crystal	symmetry	case	functional	remark	result
free-standing (111) slab of polar orthorhombic (Pca21) HfO₂ with 6 cation layers	-	polar axis c, with 1 × (OH⁻ added on the positive face and H⁺ added on the negative face), doped with 2 Y for Hf and 1 O vacancy per 45 Å² cell, dopants in the outermost cation layer at the polarization's positive face	r2SCAN+rVV10	not checked against measurements; includes a lasting rearrangement of the host	doping reaction energy (reactant: bixbyite Y₂O₃, by-product: monoclinic HfO₂) -0.929 eV per Y
IrO₂	P4₂/mnm	interstitial tin atom (Snᵢ)	RPBE on r2SCAN geometries	not checked against measurements; it pushes an atom of Ir off its site	solution energy of Sn relative to bulk Sn 4.34 eV
N₂ on Rh(100)	-	-	rev-vdW-DF2	-	shortest N–Rh bond length between adsorbate and surface 2.02 Å; length of the N–N bond in the adsorbed state 1.24 Å
SiO₂(0001) (α-quartz, 9.7 geminal SiOH/nm²)	-	ordered monolayer of the aminosilane C11H19NSi (O-H* + R-SiMe2(NMe2) → O-SiMe2R* + HNMe2, R = benzyl), 1.95 molecules per nm², 2 per cell	rev-vdW-DF2	-	average number of bonds to the surface 1 per molecule; average Si–O bond length (molecule–surface) 1.71 Å
reaction AlH(N(CH3)3)* → Al(N(CH3)3)* + H* on Al/Cu-terminated η2-CuAl(001) (axes b < c < a)	-	-	optB88-vdW//rev-vdW-DF2	the same calculation in rev-vdW-DF2 missed its lab check	forward barrier Ea,fwd, referenced to the adsorbed reactant 0.67 eV
amorphous GaZnO_x (Ga/Zn = 1/5)	-	Zn atom (bonded to 4 O; 3.88 Å from the defect) at interstitial H (charge +1; as a hydroxyl; nearest metals Ga at 2.5 Å, Zn at 2.6 Å, Zn at 2.9 Å, Zn at 2.9 Å and Zn at 3.0 Å)	r²SCAN	such values missed their lab check; a learned potential made the glass	zinc-67 quadrupolar coupling C_Q -19.0 MHz; quadrupolar asymmetry parameter ηQ 0.83
uncharged aqueous species [Hf(C₄H₂O₄)(OH)₂(H₂O)₅]	-	dodecahedral, singlet, ligand bound by 1 carboxyl O; ligand, in any protonation state: maleate	ωB97M-V/SMD//B3LYP-D4 with no outer waters	-	Hf-O(carboxyl) bond order (Wiberg) 0.49; lowest Hf–OH Wiberg bond index 0.77; maximum Hf–OH Wiberg bond index 0.80; min. Hf–O(aqua) Wiberg bond order (WBO) 0.27; max Wiberg BO for Hf–aqua bonds 0.35
Cu in place of one Si atom 0.7 Å below the Si/Ti-terminated TiSi(210) surface	-	axes b < c < a	rev-vdW-DF2	this method missed its lab check on pure metals	energy to replace one silicon atom with copper using the elemental solids as reservoirs 1.64 eV; segregation energy E_seg with respect to the same type of site at a depth of 5.0 Å (negative if this site is favoured) 0.30 eV
zinc blende BAs	-	Coᵢ diffusion, path: the lowest for long-range travel, charge 0	DD-r2SCAN	not checked against measurements	lowest eigenvalue of the saddle-point elastic dipole tensor relative to the orientation-averaged ground state (positive for lattice expansion) -1.7 eV; middle eigenvalue of ΔP = P_saddle − ⟨P_ground state⟩, with ⟨ ⟩ the average over orientations (positive for lattice expansion) 4.8 eV; largest principal value of the saddle-point elastic dipole tensor relative to the orientationally averaged ground-state dipole tensor (positive for lattice expansion) 7.7 eV
clean (1̄11) surface of HfO₂ in the monoclinic phase	-	band of the symmetric Hf-O stretch of O bonded to two Hf (one mode per cell) at the reacting site after the step HfCl3* → HfCl2* + Cl* (earlier: HfCl4 dissociates at its bond to Cl), 1.3 nm² cell	GGA-PBEsol	the product may have lower forms	mean bond distance of the stretching bonds 1.963 Å
cubic Y₂O₃	Ia3̄	complex of an oxygen monovacancy and silicon on the yttrium site (VO–SiY), charge +2, spin 1/2, on the Y site with 6 O at a mean 2.28 Å, about C1 symmetry, nucleus: Y with 5 O at 2.19 to 2.46 Å, with the most spin	PBEsol on HSE06 geometries	-	net spin within the atom's Voronoi cell 0.217 electrons
amorphous InGaO_x (In/Ga = 1/2)	-	In atom (neighbours O at 2.05, 2.11, 2.12, 2.19, 2.20 and 2.38 Å; nearest metal In at 3.07 Å), defect-free, quenched sample 4	r²SCAN	not checked against measurements; a learned potential made the glass	ΔEB(In 1s, initial state) with respect to the pristine-film In average -0.43 eV
interstitial Pt in amorphous Ti₄₂Si₈N₅₀	-	relaxed from the largest voids, mean over sites	r²SCAN	this method missed its lab check; a learned potential made the glass; the glass settled further at some sites; single hops understate the barrier to diffusion	minimum migration energy for one hop 1.97 eV; solution energy at the saddle point of the lowest-barrier hop, relative to bulk Pt 1.31 eV
hydroxylated wurtzite ZnO(10-10), with 3.0 terminal OH, 3.0 bridging OH and 3.0 H2O per nm²	-	F atom (in C5HF6O2; bonded to C; one of 6 alike) of reacted hexafluoroacetylacetone (enol) (split into C5HF6O2 (on Zn) and H (on O)), coverage 0.75 per nm²	PBEsol ΔSCF on r2SCAN+rVV10 geometries	not checked against measurements; other products may be lower	F 1s chemical shift relative to F bonded to C in gas-phase Hhfac, mean over 6 alike atoms -1.47 eV
bare (001) surface of the monoclinic polymorph of ZrO₂	-	ordered monolayer of the phosphonic acid C8H19O3P (R-PO(OH)2 → RPO3H* + H*, R = octyl, H* on a surface anion), 3.73 molecules per nm², 1 per cell	rev-vdW-DF2	this kind of calculation missed its lab check	molecular layer thickness, taken as the vertical distance from the uncoated surface's top atom to the layer's top atom, H not counted 8.8 Å
amorphous GaZnO_x (Ga/Zn = 2/1)	-	Ga atom (bonded to 5 O; to 4 O without the defect; 3.92 Å from the defect) at an O vacancy with one H 2.5 Å away (charge -1; as H on metal; the missing O was bonded to 2 Ga and 2 Zn; the metals nearest to the vacant site are Zn at 1.6 Å, Ga at 2.1 Å, Ga at 2.2 Å, Zn at 2.4 Å and Ga at 3.6 Å)	HSE06 on r2SCAN geometries	such values missed their lab check; a learned potential made the glass; metals trap two of the electrons	nuclear quadrupole coupling constant C_Q of ⁷¹Ga 13.2 MHz
decomposition of SiH₃CH₃* to CH₃* + SiH₃* on t-WSi₂(112) with Si termination and a precoverage of 4.0 N(CH₃)₂/nm²	-	1.24 nm² cell	optB88-vdW//rev-vdW-DF2	the same calculation in rev-vdW-DF2 missed its lab check on clean surfaces' barriers; the barrier may be too low, as DFT didn't follow the whole path	forward barrier Ea,fwd, referenced to the adsorbed reactant 1.82 eV; reverse activation energy relative to the separately adsorbed products 2.26 eV; transition-state energy relative to the gas-phase reactant 1.42 eV
the gas-phase reaction Pt(CO)3(CNMe) → Pt(CO)2(CNMe) + CO	-	CNMe: methyl isocyanide	ωB97M-V//PBE0-D3(BJ)	not checked against measurements	reaction Gibbs free energy at 298 K and 1 bar -1 kJ mol⁻¹
H-transfer step from adsorbed CH₂CH to the Ir(100) surface, CH₂CH* → C₂H₂* + H*	-	-	RPBE//rev-vdW-DF2	-	forward barrier Ea,fwd, referenced to the adsorbed reactant 0.26 eV
SiGe (F-43m) with a substitutional cadmium concentration of 1.5×10²¹ cm⁻³ (6.25% of the silicon sublattice)	-	ordered alloy, periodic array of neutral dopants, at the undoped r2SCAN lattice, no spin-orbit coupling	r²SCAN	not checked against measurements	impurity potential seen by holes 0.36 eV from EV at a crystal momentum transfer of 0.80 Å⁻¹ (rms matrix element × V_cell) 220 eV Å³
SiC	F4̄3m	in tension along [221], other stresses relaxed	r²SCAN	not checked against measurements	engineering strain corresponding to the ideal tensile strength 17.5 %
In₂O₃ in the amorphous phase	-	O atom (neighbours In at 2.10 Å (which has 6 O), In at 2.24 Å (6 O), In at 2.31 Å (6 O), In at 2.31 Å (6 O)), defect-free, quenched sample 5, 1 eV broadening, energy scale calibrated to ZnO's measured peak	LAK with a full core hole on r2SCAN geometries	not checked against measurements; a learned potential made the glass	O K-edge absorption cross section at the 1st of 2 peaks 1.13 Mb; X-ray absorption cross-section σ at the 2nd of 2 O K-edge peaks 0.71 Mb
amorphous InZnO_x (In/Zn = 5/1)	-	H atom (neighbours In at 1.78 Å (which has 3 O), In at 2.29 Å (5 O); nearest O at 2.63 and 2.78 Å) at an O vacancy holding one H (charge +1; as H on metal; the missing O was bonded to 4 In; nearest metals In at 2.0 Å, In at 2.4 Å, In at 2.5 Å, In at 2.7 Å and Zn at 3.1 Å)	r²SCAN	such values missed their lab check, which had only other elements; a learned potential made the glass	²H C_Q 0.048 MHz; quadrupolar asymmetry parameter ηQ 0.23
the gas-phase protolysis SiH(CH3)2(NH2) + NH3 → SiH(CH3)(NH2)2 + CH4	-	-	transition-state theory with Eckart tunneling on PW6B95-D3(BJ)//ωB97X-D3(BJ)	the same calculation in ωB97M-V missed its lab check on rates	log10 k at 100 °C (high-pressure limit, k in cm³ molecule⁻¹ s⁻¹) -39.2; log10 k at 200 °C (high-pressure limit, k in cm³ molecule⁻¹ s⁻¹) -33.9; log10 k at 300 °C (high-pressure limit, k in cm³ molecule⁻¹ s⁻¹) -30.4; log10 k at 400 °C (high-pressure limit, k in cm³ molecule⁻¹ s⁻¹) -27.9
P21/c monoclinic phase of HfO₂ with Al dopants on 12.5% of cation sites and Mo co-dopants on 6.25%	-	stress-free, one quasi-random Hf26Al4Mo2O64 cell	r2SCAN+rVV10	not checked against measurements	energy difference from the polar Pca2_1 phase, E − E(Pca2_1) -58.5 meV per formula unit
interstitial Cl in a stack of monoclinic HfO2(001) between Ti3AlC(001) electrodes	-	1.9 Å from the electrode's outer plane at interface 1, 7.5×10¹³ per cm²	LAK	one site in one model; not checked against measurements	defect formation energy, EF set by the metal electrode, μ from the total energy of the Cl₂ molecule -0.99 eV
V₂N	P3̄1m	vacancy-assisted gold migration, on V's site, paired with a vacancy of V	PBEsol on r2SCAN geometries	not checked against measurements; the host rearranges differently round the pair and the lone vacancy	solute–vacancy binding enthalpy at 0 K (positive when the pair is bound) 1.02 eV
amorphous phase of In-Ga-Zn-O with 2:1:3 cation stoichiometry	-	O atom (bonded to 1 In, 1 Ga and 1 Zn; 3.10 Å from the defect) at an O vacancy holding one H (charge -1; as H on metal; the missing O was bonded to 1 In, 1 Ga and 1 Zn; nearest metals Zn at 1.7 Å, Ga at 1.7 Å, In at 2.3 Å, In at 2.8 Å and Zn at 3.2 Å)	r²SCAN	such values missed their lab check; a learned potential made the glass; it may ionize in a larger cell; metals trap two of the electrons, and in HSE06 such forms are almost never as stable as charge +1; the sign means little, as η is near 1	nuclear quadrupole coupling constant C_Q of ¹⁷O 5.64 MHz; quadrupolar asymmetry parameter ηQ 0.94
HfC	Fm3̄m	vacancy-assisted zirconium migration, on Hf's site, paired with a vacancy of Hf, rich limits set by the pure elements or spontaneous vacancies, ignoring other compounds	r²SCAN	this method missed its lab check; a lower path may be missing; diffusion in real samples may be far faster	activation energy for diffusion including vacancy formation in the hafnium-rich limit 13.21 eV; activation energy for diffusion including vacancy formation in the carbon-rich limit 11.77 eV
Si dangling bond backed by two O and one Si near the SiO₂/Si(110) interface	-	1.4 Å into the amorphous SiO2 from interface 1, total charge 0, reaction: Si• + HF → Si-F + H	LC-ωPBE	one path at one site in one model; the released atom ends up bonded, not free; the climb out of an intermediate well exceeds this barrier; more than one step, with one saddle converged; not checked against measurements	barrier for the forward reaction 0.47 eV
Ga₂O₃ in the amorphous phase	-	O atom (bonded to 3 Ga; 3.59 Å from the defect) (the higher in coupling of 2 such) at interstitial H (charge -1; as a hydroxyl; nearest metals Ga at 2.4 Å, Ga at 2.5 Å, Ga at 2.7 Å, Ga at 2.9 Å and Ga at 3.2 Å)	LAK on r2SCAN geometries	such values missed their lab check; a learned potential made the glass; metals trap two of the electrons; includes a lasting rearrangement of the glass	nuclear quadrupole coupling constant C_Q of ¹⁷O 3.18 MHz
silicon vacancy close to the Si(001)/HfO₂ interface	-	4.6 Å into the Si from interface 2, the lower (001) face of Si against HfO2, at a site bonded to 4 Si	HSE	one site in one model; a nearby site is lower; a lower state of another sort isn't counted; the defect moves or rebonds away from this site; not converged with the cell's size; this method missed its lab check; includes rebonding	defect level for the vertical transition from charge 0 to -1, measured from the silicon valence band edge 1.28 eV; Franck-Condon relaxation energy in charge state -1 after the vertical transition from 0 0.36 eV; defect level for the vertical transition from charge -1 to 0, measured from the silicon valence band edge 0.44 eV; Franck-Condon relaxation energy in charge state 0 after the vertical transition from -1 0.47 eV; ΔQ (0/-1) 10.6 amu^½ Å